hydrogen-terminated 4H-SiC(000-1) surface, reaction SiH3(g) + H* → SiH4(g) (abstraction by a radical) at a surface C atom, in-plane supercell area of 0.98 nm² by HSE06-D3(BJ)//r2SCAN+rVV10 (remark: its k-points omit Γ, so the gap may be too wide) -> theoretical pre-reaction bandgap of the thin slab with surface states included 3.81 eV, vacuum-referenced highest occupied level of the unreacted slab -4.56 eV, E_LUMO of the slab vs. vacuum (before the step) -0.75 eV, theoretical band gap Eg of the thin slab with surface states at the transition-state geometry 2.05 eV, theoretical band gap of the thin slab after the reaction step (surface states included, any gas-phase product removed) 1.94 eV, highest occupied level of the slab relative to the vacuum level after the reaction and removal of any gaseous product -4.64 eV
hydroxylated α-cristobalite SiO2(101) (4.9 OH/nm², single silanols), etch step (*O)3ZrF + H2O(g) → (*O)2ZrF(OH)···*OH (H2O adding across the Zr-O back bond; Zr in place of the reacting Si atom), simulation cell of 1.63 nm² by HSE06-D3(BJ)//r2SCAN+rVV10 -> theoretical pre-reaction bandgap of the thin slab with surface states 7.64 eV, vacuum-aligned HOMO level of the starting slab -9.11 eV, energy of the lowest unoccupied state of the initial slab, referenced to vacuum -1.47 eV, theoretical energy gap Eg of the thin slab with its surface states at the transition state 7.35 eV, theoretical E_gap (thin slab, incl. surface states, products adsorbed) 7.47 eV
Cl/Si(100)-(2×1) with Cl-Si-Si-Cl dimers, etch step (*Si)2(*SiCl)Si• + CHF3(g) → (*Si)2(*SiCl)SiF + CHF2(g) (the dangling bond taking F from CHF3), simulation cell of 1.18 nm² by HSE06-D3(BJ)//r2SCAN+rVV10 (remark: its k-points omit Γ, so the gap may be too wide) -> theoretical pre-reaction bandgap of the thin slab with surface states 1.48 eV, vacuum-aligned HOMO level of the starting slab -6.32 eV, energy of the lowest unoccupied state of the initial slab, referenced to vacuum -4.84 eV, theoretical thin-slab band gap including surface states after the reaction step and removal of any gaseous product 1.95 eV, highest occupied energy level of the slab relative to vacuum after the reaction step and removal of any gaseous product -6.61 eV, lowest unoccupied energy level of the slab relative to vacuum after the reaction step and removal of any gaseous product -4.66 eV
GaN(10-10), with one OH on each top Ga and one H on each top N, etch step *Ga + *OH + HF(g) + HF(g) → *Ga-F + HF(g) + H2O(g) (HF turning OH into H2O, with a second HF as the proton's relay), 0.99 nm² cell by HSE06-D3(BJ)//r2SCAN+rVV10 (remark: the saddle covers only a later part of the step) -> theoretical energy gap Eg of the thin slab with its surface states at the transition state 3.84 eV
a-Si3N4 surface at coverages of 4.3 nm⁻² for NH2 and 4.3 nm⁻² for NH, etch step (*N)2SiF2 + HF(g) + HF(g) → (*N)SiF3 + *NH + HF(g) (HF breaking the Si-N back bond, with a second HF as the proton's relay; once the site has reacted with 1 HF), Si site, starting coordination 2 F (1.59, 1.61 Å) + 2 N (1.73, 1.75 Å), rupture of the 1.73 Å bond, lateral cell area 1.16 nm² by HSE06-D3(BJ)//r2SCAN+rVV10 (remark: its edge-sharing tetrahedra may be unusually reactive; one patch of a glass that a learned potential made; one site of one small amorphous model; the surface is metastable, as it has a lower form) -> theoretical thin-slab band gap including surface states after the reaction step and removal of any gaseous product 4.72 eV, highest occupied energy level of the slab relative to vacuum after the reaction step and removal of any gaseous product -5.57 eV, lowest unoccupied energy level of the slab relative to vacuum after the reaction step and removal of any gaseous product -0.85 eV
non-crystalline Si2N2O with functional groups at areal densities of 1.7 nm⁻² (NH2), 3.4 nm⁻² (OH) and 3.4 nm⁻² (NH), etch step (*NH)(*O)SiF2 + H2O(g) → (*NH)SiF2(OH) + *OH (H2O breaking the Si-O back bond; once the site has reacted with 1 HF), at the Si that starts bonded to F at 1.58, F at 1.60, O at 1.62 and N at 1.68 Å, whose 1.62 Å bond breaks, 1.18 nm² cell by HSE06-D3(BJ)//r2SCAN+rVV10 (remark: one patch of a glass that a learned potential made; one site of one small amorphous model; the surface is metastable, as it has a lower form) -> theoretical pre-reaction bandgap of the thin slab with surface states 5.14 eV, vacuum-aligned HOMO level of the starting slab -6.16 eV, energy of the lowest unoccupied state of the initial slab, referenced to vacuum -1.03 eV, theoretical energy gap Eg of the thin slab with its surface states at the transition state 5.17 eV
fluorinated (111) surface of bixbyite In2O3 bearing 3.4 bridging fluorine atoms per square nanometer, etch step *InF + HCl(g) → *InF-Cl + H (on 1 O) (HCl splitting its H-Cl bond), at a site with one In that starts bonded to O at 2.15, O at 2.16, O at 2.20, O at 2.25, O at 2.27 and F at 2.28 Å, 1.78 nm² cell by HSE06-D3(BJ)//r2SCAN+rVV10 -> theoretical pre-reaction bandgap of the thin slab with surface states 2.70 eV, vacuum-aligned HOMO level of the starting slab -7.98 eV, energy of the lowest unoccupied state of the initial slab, referenced to vacuum -5.27 eV
Ge(111) with a monolayer of H (one on each outermost Ge atom), etch step (*Ge)3GeH + HF(g) → (*Ge)3GeF + H2(g) (HF replacing H), simulation cell of 1.25 nm² by HSE06-D3(BJ)//r2SCAN+rVV10 (remark: its k-points omit Γ, so the gap may be too wide) -> theoretical pre-reaction bandgap of the thin slab with surface states 1.82 eV, vacuum-aligned HOMO level of the starting slab -4.88 eV, energy of the lowest unoccupied state of the initial slab, referenced to vacuum -3.06 eV, theoretical energy gap Eg of the thin slab with its surface states at the transition state 1.81 eV, theoretical thin-slab band gap including surface states after the reaction step and removal of any gaseous product 1.81 eV, highest occupied energy level of the slab relative to vacuum after the reaction step and removal of any gaseous product -5.17 eV
2×1-reconstructed Si(001) with all other surface sites terminated by H, reaction SnH3* + H* → SnH2* + H2(g) (elimination from an adsorbed fragment; the group's H leaves with the other site's H) at the two atoms of one dimer (Ge-SnH3 and Ge-H), in-plane supercell area of 2.36 nm² by HSE06-D3(BJ)//r2SCAN+rVV10 (remark: its k-points omit Γ, so the gap may be too wide) -> theoretical pre-reaction bandgap of the thin slab with surface states included 2.42 eV, vacuum-referenced highest occupied level of the unreacted slab -5.62 eV, E_LUMO of the slab vs. vacuum (before the step) -3.20 eV, theoretical band gap Eg of the thin slab with surface states at the transition-state geometry 1.47 eV
clean InP(110), reaction AsH3(g) → AsH2* + H* (dissociative adsorption; AsH2 goes to the In atom and H to the P atom) at two bonded surface atoms (bare In and bare P), 1.47 nm² cell by HSE06-D3(BJ)//r2SCAN+rVV10 (remark: its k-points omit Γ, so the gap may be too wide) -> theoretical pre-reaction bandgap of the thin slab with surface states included 2.37 eV, vacuum-referenced highest occupied level of the unreacted slab -5.83 eV, E_LUMO of the slab vs. vacuum (before the step) -3.46 eV, theoretical band gap Eg of the thin slab with surface states at the transition-state geometry 2.43 eV, theoretical energy gap of the thin slab including surface states with the products bound to the surface 2.42 eV
amorphous InGaZnO4 with 6.9 OH per nm², reaction O-H* + BCl3 → O-BCl2* + HCl (first ligand exchange), 1.16 nm² cell by HSE06-D3(BJ)//r2SCAN+rVV10 (remark: one patch of a glass that a learned potential made; other bonds change too; the saddle covers only part of the step) -> theoretical band gap Eg of the thin slab with surface states at the transition-state geometry 2.97 eV
hydrogen-terminated Si(001)-2×1 surface, neutral Pb atom on Si's site, in-plane supercell area of 2.36 nm² by HSE06-D3(BJ)//r2SCAN+rVV10 (remark: its k-points omit Γ, so the gap may be too wide) -> theoretical gap of the thin slab with its surface states (with Pb in the sixth atomic layer) 1.76 eV, highest occupied level of the slab (with Pb in the sixth atomic layer, relative to vacuum) -5.23 eV, lowest unoccupied level of the slab (with Pb in the sixth atomic layer, relative to vacuum) -3.48 eV, theoretical gap of the thin slab with its surface states (with Pb in the ninth atomic layer) 1.75 eV, highest occupied level of the slab (with Pb in the ninth atomic layer, relative to vacuum) -5.22 eV, lowest unoccupied level of the slab (with Pb in the ninth atomic layer, relative to vacuum) -3.48 eV